Computed values

Formula, Symmetry, System, Theory, Change of the net moment by a vacancy [μB]
Ca3N2, C2/m, neutral N vacancy, r2SCAN meta-GGA, 1
K₁₂Hg₂BiTe₅, No. 166, neutral missing tellurium atom (V_Te), r2SCAN+rVV10, 0.00
Mg₄Pd₁₂B, No. 229, neutral missing magnesium atom (V_Mg), r2SCAN meta-GGA, 0.00
rock-salt MnN, Fm-3m, neutral N vacancy, r2SCAN meta-GGA, 0.04
Tl₂SrSe₂, No. 166, neutral missing selenium atom (V_Se), r2SCAN meta-GGA, 0.00
LiHg₂InTe₄, No. 82, neutral missing mercury atom (V_Hg), r2SCAN+rVV10, 0.00
NaHf₂N₃, No. 70, neutral missing nitrogen atom (V_N), r2SCAN meta-GGA, 0.00
Ni₁₉FeO₂₀, No. 12, neutral missing nickel atom (V_Ni), r2SCAN+U, 2
CaSn₂Te₃, No. 71, neutral missing tin atom (V_Sn), r2SCAN meta-GGA, 0.00
modified-fluorite RuO₂, -, neutral missing oxygen atom (V_O), r2SCAN meta-GGA, 0.10
CoIr₃Ga₄, No. 229, neutral missing gallium atom (V_Ga), r2SCAN meta-GGA, -1.23
K₁₅Al₁₇Se₃₂, No. 1, neutral missing aluminum atom (V_Al), r2SCAN meta-GGA, 0.00